First-principles data

## HfTiSi (P31m), neutral Hf vacancy, 27-atom cell
r²SCAN+SOC results
density of states within about 0.4 eV of the Fermi level: 0.715 states/eV per atom

## monoclinic Ag2 Au7 In2 (No. 12), (110) slab, 18.6 Å film
HISS results
work function: 4.44 eV

## Y4CSn2 (I4/mmm)
HSE06 hybrid DFT results
calculated gap between filled and empty levels: 0.000 eV

## Au1 Ba2 P1, thin (110)-oriented layer, about 8 Å thick (on the ordered crystal's own axes), with Sb for the outermost P
DFT (PBEsol) results
remark: doubtful
mean distance to the nearest neighbour: 3.330 Å

## rhombohedral C1 Mn2 Zn1 (No. 166), (11-20) slab, 8.4 Å film
r2SCAN meta-GGA results
remark: doubtful
surface energy: 2.02 J/m²

## monoclinic Co1 Ir2 Sc1 (No. 12)
DFT-LDA results
magnetic moment: 0.15 μB per atom

## monoclinic Al2 Ge1 Mg1 N4 (No. 6), O_N (next to 1 Al, 1 Ge and 2 Mg), 1 in 16
r2SCAN meta-GGA results
substitution energy: -1.18 eV

## trigonal Cd1 S3 Te1 Zn3 (No. 156), Al_Cd (next to 1 S and 3 Te), 1 in 6
PET-MAD-S 1.6 (machine-learned potential) results
substitution energy: -0.30 eV